formula, space group, system, method, theoretical band gap [eV]
hexagonal ordered Hf2Sc0.5Ga0.5N, No. 187, "+2% uniaxial strain along [1-100], other dimensions held", PBEsol, 0.00